Simulation summary

| crystal | space group | functional | result |
|---|---|---|---|
| defect chalcopyrite magnesium gallium selenide | - | r²SCAN+rVV10 | electron DOS effective mass 0.21 m_e; electron effective density of states (Nc) at 300 K 2.5e+18 cm^-3; CB1–CB2 separation 0.72 eV; effective mass of a hole (m*$_{h}$) 1.1 m_e; density of states effective mass of holes 4.1 m_e; N$_{V}$ (300 K) 2.1e+20 cm^-3 |
| Rb$_{3}$Pa$_{2}$Se$_{5}$Cl$_{2}$ | I4/mmm | r²SCAN+rVV10 | minimum Pa–Cl interatomic distance 2.73 angstrom; minimum Pa–Se interatomic distance 2.74 angstrom; minimum Rb–Cl interatomic distance 3.24 angstrom; minimum Rb–Se interatomic distance 3.53 angstrom |